First-principles data

[r2SCAN+rVV10] a single Cu adatom on monolayer WS2 under 3% of biaxial tension: nearest-neighbour distance to S at the preferred adsorption site = 2.24 Å, perpendicular height over the clean surface's highest atom, in the most favorable site = 1.17 Å, Bader charge at the most stable site = 0.45 e, adatom local spin magnetic moment, magnitude, by Hirshfeld analysis at the energetically most favorable site = 0.24 Bohr magnetons